| Formula | Case | Method | Remark | Result |
|---|---|---|---|---|
| gaseous MoBr(CO)3 | name: bromotricarbonylmolybdenum | ωB97X-D3(BJ) | - | zero-point energy 0.696 eV; lowest harmonic wavenumber 23 cm-1; highest harmonic wavenumber 2154 cm-1 |
| gaseous norbornadiene | name: bicyclo[2.2.1]hepta-2,5-diene | ωB97X-D3(BJ) | - | zero-point energy 3.549 eV |
| gaseous GaMe(OSiMe3)⁺ | singlet, cation of: methyl(trimethylsiloxo)gallium | ωB97X-D3(BJ) | - | zero-point energy 4.148 eV |
| gaseous BaO⁺ | doublet, cation of: barium monoxide | ωB97X-D3(BJ) | - | zero-point energy 0.034 eV; harmonic wavenumber 552 cm-1 |
| gaseous As(NH2)3 | name: triaminoarsine | ωB97X-D3(BJ) | - | zero-point energy 2.157 eV |
| gaseous MoO(acac)2 | name: bis(acetylacetonato)oxomolybdenum | ωB97X-D3(BJ) | - | zero-point energy 6.290 eV |
| gaseous TiCl3(OSiMe3)⁻ | doublet, anion of: trichloro(trimethylsiloxo)titanium | ωB97X-D3(BJ) | - | zero-point energy 3.247 eV |
| gaseous MgCl | name: magnesium monochloride | ωB97X-D3(BJ) | - | zero-point energy 0.029 eV; harmonic wavenumber 468 cm-1 |
| gaseous PdBr⁻ | singlet, anion of: palladium monobromide | ωB97X-D3(BJ) | - | zero-point energy 0.012 eV; harmonic wavenumber 186 cm-1 |
| gaseous CoH(chd)⁻ | quartet, anion of: (1,3-cyclohexadiene)hydridocobalt | ωB97X-D3(BJ) | a ground state's spin is unsure | zero-point energy 3.430 eV |
| gaseous SiMe3(OH) | name: hydroxytrimethylsilane | ωB97X-D3(BJ) | - | zero-point energy 3.406 eV |
| gaseous F2⁺ | doublet, cation of: fluorine | ωB97X-D3(BJ) | - | zero-point energy 0.081 eV; harmonic wavenumber 1314 cm-1 |
| gaseous RuCp(SiH3)(CO)2⁺ | doublet, cation of: dicarbonyl(cyclopentadienyl)(silyl)ruthenium | ωB97X-D3(BJ) | - | zero-point energy 3.534 eV |
| gaseous Zr(OMe)3 | name: trimethoxozirconium | ωB97X-D3(BJ) | - | zero-point energy 3.387 eV |
| gaseous HfCl3(acac)⁻ | doublet, anion of: (acetylacetonato)trichlorohafnium | ωB97X-D3(BJ) | - | zero-point energy 3.112 eV |
| gaseous Au(PH3)⁻ | singlet, anion of: (phosphine)gold | ωB97X-D3(BJ) | - | zero-point energy 0.685 eV; lowest harmonic wavenumber 63 cm-1; highest harmonic wavenumber 2491 cm-1 |
| gaseous SeBr⁻ | singlet, anion of: selenium monobromide | ωB97X-D3(BJ) | - | zero-point energy 0.017 eV; harmonic wavenumber 282 cm-1 |
| gaseous PCl2Br⁻ | doublet, anion of: bromodichlorophosphine | ωB97X-D3(BJ) | - | zero-point energy 0.078 eV |
| gaseous GaF(NH2)⁺ | singlet, cation of: amidofluorogallium | ωB97X-D3(BJ) | - | zero-point energy 0.738 eV; lowest harmonic wavenumber 156 cm-1; highest harmonic wavenumber 3664 cm-1 |
| gaseous Li(dmae)⁺ | doublet, cation of: (2-dimethylaminoethoxo)lithium | ωB97X-D3(BJ) | - | zero-point energy 3.928 eV |
| gaseous CNMe⁺ | doublet, cation of: methyl isocyanide | ωB97X-D3(BJ) | - | zero-point energy 1.245 eV; lowest harmonic wavenumber 331 cm-1; highest harmonic wavenumber 3204 cm-1 |
| gaseous pyridazine⁺ | doublet, cation of: pyridazine | ωB97X-D3(BJ) | - | zero-point energy 2.102 eV |
| gaseous FeBr(CO)4⁻ | singlet, anion of: bromotetracarbonyliron | ωB97X-D3(BJ) | - | zero-point energy 0.948 eV |
| gaseous AlBr | name: aluminium monobromide | ωB97X-D3(BJ) | - | zero-point energy 0.024 eV; harmonic wavenumber 389 cm-1 |